Calculated properties

Crystal; System; Method; Remark; Stable charge state at the VBM of amorphous HfO2 [e]; Stable charge q with the Fermi energy at the amorphous HfO2 conduction-band edge [e]
oxygen interstitial near the heterointerface of an amorphous HfO2 film on amorphous SiO2; 4.0 Å inside a-SiO2 from interface 1, coordinated by 2 O (q = +2) or 3 Hf (q = -2); r2SCAN meta-GGA; "one site in one model; shallow levels aren't counted; the defect moves or rebonds away from this site; its depth differs with its charge"; 1; -2
an O vacancy near the interface of amorphous HfO2 on amorphous Al2O3; 1.9 Å into the amorphous HfO2 from interface 1, at a site bonded to 3 Hf; r2SCAN meta-GGA; "one site in one model; shallow levels aren't counted; the defect moves or rebonds away from this site; a lower structure may be missing"; 2; -2